| crystal | functional | remark | substitutional hydrogen energy relative to the most stable hydrogen state there [eV] | excess energy of H on an interstitial site over the most favorable H configuration there [eV] |
|---|---|---|---|---|
| H transport along the (112̄2)/[11̄00] symmetric tilt grain boundary in hexagonal close-packed Ru | DFT-PBEsol | the same calculation in r2SCAN missed its lab check | 2.17 | 0.00 |
| H diffusion along the Σ3 (111)[1-10] symmetric tilt grain boundary in bcc Mo | RPBE | the same calculation in r2SCAN missed its lab check | 0.97 | 0.00 |
| diffusion of H along the Σ11 (113)[11̄0] symmetric tilt GB in fcc Rh | RPBE | the same calculation in r2SCAN missed its lab check | 1.20 | 0.00 |